Calculated properties

## chalcopyrite CdSnSb2, (110) slab, 9.2 Å film
DFT (r2SCAN) results
valence band maximum below the vacuum level: 4.80 eV

## ordered Ge1.5Si2.5C3 in P1, B substituting for C (site 6 of 6), 1 in 12
hybrid DFT (HSE06) results
remark: doubtful
energy of substitution: -0.47 eV